Simulation summary

| compound | system | theory | remark | quadrupole coupling C_Q of ¹⁷O [MHz] |
|---|---|---|---|---|
| amorphous InGaZnO4 | O atom (bonded to 2 Ga and 1 Zn; 3.30 Å from the defect) at an O vacancy holding one H (charge +1; as H on metal; the missing O was bonded to 1 In and 2 Zn; nearest metals Zn at 2.0 Å, In at 2.1 Å, Zn at 2.3 Å, Ga at 2.8 Å and Ga at 3.0 Å) | HSE06 on r2SCAN geometries | such values missed their lab check; a learned potential made the glass | 6.30 |